According to DFT-PBEsol, a (010) film of Ag3O4 (about 9 Å thick, with S for the outermost O) has an electronic DOS in a window of about ±0.2 eV centered on the Fermi energy of 0.424 states/eV per atom.